Task: estimate the r2SCAN result for tetragonal BaSr2SnN (space group P4/mmm).
Answer: a 5.301 Å, unit-cell parameter c 5.379 Å, mass per unit volume 4.892 g cm⁻³ and average distance from each atom to its closest neighbor 2.878 Å

Task: estimate the r2SCAN result for SbTe5 (space group P2/m).
Answer: a 5.845 Å, lattice parameter b 4.279 Å, unit-cell parameter c 8.040 Å, mass per unit volume 6.293 g cm⁻³, average distance from each atom to its closest neighbor 2.978 Å and lattice angle β of the conventional cell 94.54 °